Simulation summary

Task: estimate the LAK with a full core hole on r²SCAN geometries result for an O atom (neighbours In at 2.06 Å (which has 5 O), In at 2.08 Å (6 O), In at 2.18 Å (5 O)) in amorphous phase of In-Ga-Zn-O with 10:1:1 cation stoichiometry (defect-free, quenched sample 3, 1 eV broadening, energy scale calibrated to ZnO's measured peak) (remark: not checked against measurements; a learned potential made the glass).
Answer: peak cross-section of the O K-edge absorption (1st of 4 peaks) 0.92 Mb, peak cross-section of the O K-edge absorption (2nd of 4 peaks) 0.83 Mb, peak cross-section of the O K-edge absorption (3rd of 4 peaks) 0.42 Mb and peak cross-section of the O K-edge absorption (4th of 4 peaks) 0.41 Mb

Q: What does r²SCAN with a full core hole give for an O atom (neighbours Ga at 1.87 Å (which has 4 O), Zn at 1.92 Å (3 O), Zn at 2.08 Å (4 O), Zn at 2.19 Å (5 O)) in InGaZnO4 in the amorphous phase (defect-free, quenched sample 8, 1 eV broadening, energy scale calibrated to ZnO's measured peak) (remark: not checked against measurements; a learned potential made the glass)?
A: The peak cross-section of the O K-edge absorption (1st of 2 peaks) is 1.19 Mb and the peak cross-section of the O K-edge absorption (2nd of 2 peaks) is 0.62 Mb.